Calculated properties

r²SCAN+SOC predicts that the (001) surface of BaMgAg (space group Pnma) (4.5 Å film) has a work function of 2.13 eV.

DFT-HSE06 predicts that a (001) film of RhSb (approx. thickness 10 Å, Bi instead of the outermost Sb) has a work function of 4.34 eV.

DFT-r2SCAN predicts that the Ca3Ga4Al2(0 1 0) surface (space group #12) (film thickness 8.8 Å) has a work function of 3.86 eV.

DFT-PBEsol predicts that the V2CoNiSi2(11-20) surface (space group #166) (film thickness 7.6 Å) has a work function of 4.51 eV.

DFT-PBEsol predicts that the WRh2(0 0 1) surface (space group #141) (film thickness 11.5 Å) has a work function of 5.04 eV.

r²SCAN+rVV10 predicts that the V10Co(0 0 1) surface (space group #12) (film thickness 11.1 Å) has a work function of 4.05 eV.

HISS+SOC predicts that a (311) film of purple plague (approx. thickness 13 Å, Sn instead of the outermost Al) has a work function of 4.82 eV.

DFT-r2SCAN predicts that the (110) surface of HfTiFeIr (space group F-43m) (4.4 Å film) (remark: doubtful) has a work function of 4.14 eV.

DFT (LDA) gives the InGa2B2Sb5(11-20) surface (space group #160) (film thickness 6.1 Å) a work function of 4.20 eV.

DFT-PBEsol predicts that the (100) surface of WTiO4 (space group P21212) (7.0 Å film) has a work function of 5.16 eV.

DFT-HSE06 gives the (11-20) surface of TiZnGa (space group P-6m2) (12.5 Å film) a work function of 4.67 eV.

optB88-vdW predicts that the Sc4WRu5(1 1 0) surface (space group #123) (film thickness 8.9 Å) has a work function of 4.39 eV.

HSE12s gives the ZrCo2Al(1 1 0) surface (space group #225) (film thickness 6.4 Å) (remark: doubtful) a work function of 3.85 eV.

DFT-r2SCAN predicts that the Nb2W5(0001) surface (space group #166) (film thickness 19.3 Å) has a work function of 4.25 eV.

DFT-HSE06 predicts that a (110) film of ZrAg4 (approx. thickness: 14 Å, orientation: {210} (parent cubic basis), substitution: Cu for outermost Ag) has a work function of 4.68 eV.

DFT-HSE06 gives the LaIrIn2(0 1 0) surface (space group #63) (film thickness 15.3 Å) a work function of 3.16 eV.